Mo₆W [I4/mmm]
functional: PET-OMat-S (machine-learned potential)
formation energy per atom: 0.00 eV per atom

Ni₂Pt₂Pd₃Fe₃ [Pm]
functional: WC
calculated band-gap energy: 0.00 eV

Ti6C3S2 [C2/m], +1% biaxial strain in the (100) plane
functional: PBEsol
calculated band-gap energy: 0.00 eV

SnSr₆SiO₂ [P4/mmm]
functional: HSE06
calculated direct band gap: 0.228 eV